DFT (r2SCAN) predicts that monoclinic CsHF (C2/m) (-1.5% uniaxial strain parallel to [100]) has a static dielectric constant κ of 5.5.

DFT (r2SCAN) predicts that tetragonal LiLa2CuO2Se2 (P-4m2) (with the lattice vectors of LiLa2CuO2S2) has a static dielectric constant κ of 15.1.